Q: What does transition-state theory on PBEsol with r2SCAN+rVV10's prefactor give for a lone Cu adatom on the Ga-alloyed Al(111) surface, with Ga in 25% of top-layer sites (remark: not checked against measurements; the adatom is metastable, as it's lower once it enters or rearranges the surface; the added element's arrangement is assumed)?
A: The hop frequency per pathway in the easiest direction at 25 °C is 8.1e+10 s⁻¹.

Q: What does PBEsol on r2SCAN geometries give for vanadium diffusion by exchange with a vacancy in hexagonal TaSi₂ in P6₂22 (on Ta's site, paired with a vacancy of Ta) (remark: the same calculation in r2SCAN missed its lab check; an upper bound)?
A: The extrinsic diffusion activation energy (fixed vacancy concentration) is 5.51 eV.

Q: What does HISS give for an N vacancy with added 2 H near the interface of pseudomorphic Al0.25Ga0.75N on GaN(0001) (1.0 Å into the Al0.25Ga0.75N from interface 1, the Ga face, (0001), of GaN against Al0.25Ga0.75N) (remark: one site in one model; not checked against measurements)?
A: The Eb relative to 2 free H atoms (positive if bound), at fixed charge q = +3 is 5.26 eV, the Eb relative to 2 free H atoms (positive if bound), at fixed charge q = +2 is 3.45 eV, the Eb relative to 2 free H atoms (positive if bound), at fixed charge q = +1 is 4.31 eV, the Eb relative to 2 free H atoms (positive if bound), at fixed charge q = 0 is 4.03 eV, the Eb relative to 2 free H atoms (positive if bound), at fixed charge q = -1 is 3.97 eV and the binding energy relative to 2 free H atoms (positive if bound), Fermi level at the VBM of GaN is 5.26 eV.

Task: estimate the r2SCAN on r2SCAN+rVV10 geometries result for an N atom (in C16H41HfN4; bonded to 2 C and Hf; one of 3 alike) of reacted Hf(NEt2)4 (turned into C16H41HfN4 (with H from the slab, on O)) on OH/H-terminated Si(100)-(2×1) (one of each per dimer, all OH on the same side of the dimer row) (coverage 0.42 per nm²) (remark: the surface is metastable, as it has a lower form; other products may be lower).
Answer: Bader atomic charge q(N) in the electronic ground state -1.28 e, final-state partial charge on N from Bader analysis, including the charge of the core hole -1.20 e, extra electrons in the adsorbate's Bader volumes with the core hole relative to the ground state (overestimate of charge transfer) 0.12 and highest minus lowest initial-state N 1s core-level shift (CLS) among like atoms 0.25 eV

Task: estimate the DD-RSH-CAM result for a ruthenium interstitial defect in monoclinic Al₇BN₈ in Cm (an ordered alloy) (remark: a lower state may be missing; less sure for a partly filled d or f shell; the carriers may be the host's own; a charge may not be stable; this method missed its lab check).
Answer: (2-/1-) level relative to the valence band maximum 5.36 eV and (2-/1-) level's depth below the conduction band minimum 0.54 eV

Task: estimate the LAK with a full core hole on r2SCAN geometries result for an O atom (neighbours In at 2.09 Å (which has 5 O), In at 2.14 Å (6 O), In at 2.18 Å (6 O), In at 2.31 Å (6 O)) in amorphous InGaZnO_x (In/Ga/Zn molar ratio 3/1/1) (defect-free, quenched sample 7, 1 eV broadening, energy scale calibrated to ZnO's measured peak) (remark: not checked against measurements; a learned potential made the glass).
Answer: absolute height of the 1st of 2 peaks in the oxygen K-edge absorption spectrum 1.09 Mb and absolute height of the 2nd of 2 peaks in the oxygen K-edge absorption spectrum 0.77 Mb

Q: What does optB88-vdW//rev-vdW-DF2 give for *CH₃CH₂CH₃ → *CH₃CH₂CH₂ + *H over Pt(111) (remark: not checked against measurements)?
A: The reaction energy for separately adsorbed reactants and products is -0.02 eV.

Q: What does r2SCAN+rVV10//rev-vdW-DF2 give for the reaction AlI3* → AlI2* + I* on Al-terminated θ-CuAl2(001) precovered with 2.2 Me-amd per nm² (1.83 nm² cell, Me-amd: N,N'-dimethylacetamidinate) (remark: the same calculation in rev-vdW-DF2 missed its lab check on clean surfaces' barriers; the layer rearranges into a higher form than its reference, and a lower one may exist; the layer has a lower arrangement that the search missed)?
A: The transition-state energy relative to the adsorbed reactant is 0.37 eV.

Task: estimate the PBEsol result for Zn at the Mo/β-Si₃N₄ coincidence phase boundary, (110) plane of Mo against (0001) plane of β-Si₃N₄ (one solute atom per 1.05 nm², matched at 15:2 surface cells, rotated by 19.5°, Si3N4 strained by 3.6% and 1.5%) (remark: not checked against measurements; an idealized interface, with no sites tried inside the Si3N4).
Answer: segregation energy at the most stable site, relative to a substitutional site in bulk Mo (negative = favorable segregation) -0.68 eV

Task: estimate the r2SCAN-D4//rev-vdW-DF2 result for solid Fe(C14H15)(C5Me5) (C14H15 has SMILES Cc1c2c(c(C)[c-]3cccc13)CCC2) (molecular crystal, space group P-1, 2 formula units per primitive cell) (remark: the same calculation in rev-vdW-DF2 missed its lab check on differences between like compounds; melting and decomposition are ignored; this method overstates metal-organics' vapor pressures, on average over tenfold).
Answer: log10 of the vapor pressure in Pa at 25 °C -2.9, log10 of the vapor pressure in Pa at 125 °C 2.2, log10 of the vapor pressure in Pa at 175 °C 3.9, log10 of the vapor pressure in Pa at 225 °C 5.2 and temperature at which the vapour pressure of the solid reaches 1 Torr 396 K

Q: What does rev-vdW-DF2 give for SiH₂I₂ adsorbed on the Si-terminated NiSi₂(111) surface pre-covered by 15.6 Ni nm⁻² (1.15 nm² cell) (remark: an adsorbed state may be short-lived; it may split as it lands)?
A: The net Bader charge of the adsorbate is -0.08 e, the adsorption-induced work function shift Δφ is -0.05 eV and the upper end of the adsorbate's harmonic vibrational spectrum is 1665 1/cm.

Task: estimate the transition-state theory on HSE06-D3(BJ) on r2SCAN+rVV10 geometries result for an isolated F atom on a free-standing pristine graphene sheet (remark: not checked against measurements; bonds of the sheet break open; the atom probably desorbs more easily than it passes; rough, by a factor of ten or more; no tunnelling).
Answer: decadic logarithm of the rate coefficient in s⁻¹ for surmounting the through-sheet barrier from the landing site at 25 °C -146.9 and decadic logarithm of the rate coefficient in s⁻¹ for surmounting the through-sheet barrier from the landing site at 400 °C -58.1